Compound & Case & Method & Remark & Result \\
\hline
amorphous indium gallium zinc oxide with an atomic ratio of In:Ga:Zn = 3:1:2 & Zn atom (bonded to 4 O; 2.29 Å from the defect) at an O vacancy holding one H (charge -1; as H on metal; the missing O was bonded to 3 In and 1 Zn; nearest metals In at 1.7 Å, In at 2.1 Å, In at 2.5 Å, In at 2.7 Å and Zn at 3.7 Å) & HSE06 on r²SCAN geometries & such values missed their lab check; a learned potential made the glass; it may ionize in a larger cell; metals trap two of the electrons, and in HSE06 such forms are almost never as stable as charge +1 & ⁶⁷Zn quadrupole coupling constant (C_Q) -23.2 MHz \\
amorphous indium gallium zinc oxide with an atomic ratio of In:Ga:Zn = 1:1:2 & Zn atom (bonded to 4 O; 3.83 Å from the defect) at an O vacancy holding two H (charge 0; as two H on metals; the missing O was bonded to 1 In, 1 Ga and 2 Zn; nearest metals In at 1.9 Å, Zn at 2.4 Å, Zn at 2.4 Å, Ga at 2.7 Å and Zn at 3.4 Å) & r2SCAN & such values missed their lab check; a learned potential made the glass; includes a lasting rearrangement of the glass & ⁶⁷Zn quadrupole coupling constant (C_Q) -13.3 MHz; quadrupolar asymmetry parameter η$_{Q}$ 0.55 \\